DFT results

Sc3Ga4(010) surface (space group Cmcm, orthorhombic) / r²SCAN / workfunction 3.95 eV
MgZr2Be2(111) surface (space group P4/mbm, tetragonal) / r²SCAN / workfunction 3.98 eV
Ca2Pd2Sb(31-1) surface (space group C2/c, monoclinic) / r²SCAN / workfunction 3.51 eV
Hf4ZnN2 (space group Cmcm), (130) surface / r²SCAN / workfunction 3.73 eV
Heusler MgNi2In(110) surface (space group Fm-3m, cubic), spin polarization neglected / GGA-PBEsol / workfunction 4.32 eV
TiV5C4 (space group C2/m), (101) surface / GGA-PBEsol / workfunction 4.58 eV
TbAl4(121) surface (space group Imma, orthorhombic) / r²SCAN / workfunction 4.08 eV
ReOs3 (space group P63/mmc), (10-10) surface / r²SCAN / workfunction 4.89 eV